Computed values

Q: What does PBEsol give for NaK2TlBr4 in Cmmm (remark: doubtful)?
A: The CBM effective mass is 0.48 m0.

Q: What does r2SCAN+SOC give for Ca4PNBr2 in No. 10?
A: The CBM effective mass is 0.51 m0.

Task: estimate the TM result for Mg4N2BrI in No. 166.
Answer: CBM effective mass 0.19 m0

Q: What does PBEsol give for La2SH4 in No. 166?
A: The CBM effective mass is 0.66 m0.

Q: What does PBEsol give for Mg2CdHgSe4 in No. 121?
A: The CBM effective mass is 0.11 m0.

Q: What does TASK give for LiAgGa2S4 in No. 82?
A: The CBM effective mass is 0.34 m0.

Q: What does AK13 give for MgZnGeO4 in No. 74?
A: The CBM effective mass is 0.36 m0.

Task: estimate the PBEsol result for Hg3Mg5S5Se3 in No. 156 (remark: doubtful: the gap is so narrow that the bands may be inverted).
Answer: CBM effective mass 0.08 m0

Q: What does PBEsol give for K2PdPt2Te4 in No. 69 (remark: doubtful: the gap is so narrow that the bands may be inverted)?
A: The CBM effective mass is 0.37 m0.

Task: estimate the LDA result for BeZn2CdTe4 in No. 111.
Answer: CBM effective mass 0.15 m0

Task: estimate the PBEsol result for NaSrInF6 in P312.
Answer: CBM effective mass 0.62 m0

Q: What does PBEsol give for CsKAuP in No. 11 (remark: doubtful)?
A: The CBM effective mass is 0.33 m0.

Task: estimate the optB86b-vdW result for HfPtS3Se in No. 8 (remark: doubtful: the gap is so narrow that the bands may be inverted).
Answer: CBM effective mass 0.45 m0

Task: estimate the PBEsol result for K2MgTiTe4 in No. 121.
Answer: CBM effective mass 1.11 m0

Q: What does TM give for Ca3SeSiC2 in No. 65?
A: The CBM effective mass is 0.28 m0.

Task: estimate the r2SCAN+D3(BJ)-ATM result for zinc metasilicate (ZnSiO3) in No. 161.
Answer: CBM effective mass 0.35 m0

Q: What does PBEsol give for barium metaniobate (BaNb2O6) in No. 12?
A: The CBM effective mass is 1.03 m0.

Q: What does HSE06 give for MgInBr2Cl in No. 123?
A: The CBM effective mass is 0.32 m0.

Task: estimate the r2SCAN result for mercury(II) metavanadate (HgV2O6) in No. 12 (remark: doubtful).
Answer: CBM effective mass 4.79 m0

Q: What does mBEEF give for Y2AlGaW2O12 in No. 147?
A: The CBM effective mass is 1.17 m0.

Task: estimate the PBEsol result for BaInGaTe4 in No. 111.
Answer: CBM effective mass 0.20 m0

Q: What does PBEsol+U give for Cu2CdGeSSe3 in No. 8?
A: The CBM effective mass is 0.06 m0.

Task: estimate the PBEsol result for SrCrO4 in I41/amd.
Answer: CBM effective mass 1.34 m0

Task: estimate the HISS result for HgGaAsS in R3m.
Answer: CBM effective mass 0.09 m0